Computed values

- NiSi in #71: HSE06 (remark: doubtful: it relaxed to a cell whose proportions differ from the given one's by over 8%) lowest zone-centre optic mode frequency (negative when imaginary) 49.81 cm-1
- In<sub>4</sub>GaAsBi<sub>4</sub> in #44: PBEsol (remark: doubtful; metallic, and in good metals electrons carry most of the heat; the lattice part leaves out scattering by electrons, so may be too high) κ<sub>l</sub>,avg (300 K) 1.891 W/m·K, mean phonon thermal conductivity κ<sub>ph</sub> at room temperature, excluding phonon-isotope scattering 1.892 W/m·K
- monoclinic Ga<sub>2</sub>S<sub>3</sub>, (001) biaxial strain, ε = +1.2%: DD-RSH-CAM calculated E<sub>g</sub>^dir 3.546 eV; vs measured: unstrained Ga2S3 (Cc): band gap 2.8 eV
- WTa<sub>2</sub>V<sub>3</sub>C<sub>6</sub> in #99: SevenNet-0 (machine-learned potential) lowest zone-centre optic mode frequency (negative when imaginary) 37.80 cm-1